Formula & System & Method & Remark & ⁷¹Ga QCC (C_Q) [MHz] \\
\hline
Ga$_2$O$_3$ with an amorphous structure & Ga atom (bonded to 6 O; to 5 O without the defect; 3.71 Å from the defect) at an O vacancy (charge 0; the missing O was bonded to 3 Ga; nearest metals Ga at 1.4 Å, Ga at 1.5 Å, Ga at 2.3 Å, Ga at 3.2 Å and Ga at 3.6 Å) & HSE06 on r²SCAN geometries & such values missed their lab check; a learned potential made the glass & 17.9 \\